Calculated properties

ωB97M-V//ωB97X-D3(BJ) run on the gas-phase dissociative ionization e⁻ + CHFI → CHI⁺ + F + 2 e⁻ (remark: not checked against measurements) finished: 0 K thermochemical threshold energy = 13.48 eV
r²SCAN + harmonic transition-state theory run on O vacancy in the near-interface region of SiO2 on polar-face GaN, 1.2 Å into the amorphous SiO2 from interface 1, the Ga face, (0001), of GaN against SiO2, total charge +1, reaction: H in the O vacancy → the vacancy + H on a nearby anion (remark: one path at one site in one model; only H's modes are counted; no tunnelling; not checked against measurements) finished: hydrogen-to-deuterium isotope effect on the forward reaction rate at 125 °C = 2.0, hydrogen-to-deuterium isotope effect on the forward reaction rate at 400 °C = 1.6
unimolecular rate theory on PBE0-D3(BJ) run on gaseous Al(CH3)2F, 10 Pa in N2 carrier gas at 100 Pa (remark: the same calculation in ωB97M-V missed its lab check on main-group rates) finished: upper-limit log10 k_tot (k_tot in s⁻¹), single-step unimolecular dissociation, all channels, 100 °C = -29.0, upper-limit log10 k_tot (k_tot in s⁻¹), single-step unimolecular dissociation, all channels, 200 °C = -19.1, upper-limit log10 k_tot (k_tot in s⁻¹), single-step unimolecular dissociation, all channels, 300 °C = -12.6, upper-limit log10 k_tot (k_tot in s⁻¹), single-step unimolecular dissociation, all channels, 400 °C = -8.1, temperature at which the maximum estimate of the total one-step unimolecular dissociation rate reaches 0.01 s⁻¹ = 610 °C
LAK on r²SCAN geometries run on amorphous In2O3, O atom (bonded to 3 In; 2.86 Å from the defect) at interstitial H (charge -1; as a hydroxyl; nearest metals In at 2.6 Å, In at 2.6 Å, In at 2.8 Å, In at 2.9 Å and In at 3.0 Å) (remark: such values missed their lab check; a learned potential made the glass; it may ionize in a larger cell; metals trap two of the electrons, and in HSE06 such forms are almost never as stable as charge +1; includes a lasting rearrangement of the glass) finished: ¹⁷O NMR quadrupolar coupling parameter C_Q = 5.28 MHz